Simulation summary

Q: What does r2SCAN+rVV10 give for a free-standing (011) film of 8 cation layers cut from monoclinic (P21/c) Hf0.5Zr0.5O2 (Hf and Zr in alternate planes, with 4 H2O taken up on each face per 38 Å² cell) (remark: not checked against measurements; some molecules are loosely bound and turn easily; sensitive to the arrangement of H)?
A: The Δd_7,8/d_bulk (cation layers counted from the higher-vacuum-level face) is 2.6 %.

Task: estimate the r2SCAN+rVV10 result for a free-standing (111) film of 8 cation layers cut from polar orthorhombic (Pca21) ZrO2 (polar axis c, bare) (remark: this method missed its lab check).
Answer: bulk-referenced out-of-plane strain between cation planes 7 and 8 (labeled from the face with positive bound polarization charge) 0.0 %

Q: What does r2SCAN+rVV10 give for an unsupported (011) nanosheet comprising 8 cationic layers of m-HfO2 (P21/c) (NH3 coverage of 3 per 37 Å² on each side) (remark: not checked against measurements; sensitive to the arrangement of H)?
A: The Δd_7,8/d_bulk (cation layers counted from the higher-vacuum-level face) is -2.6 %.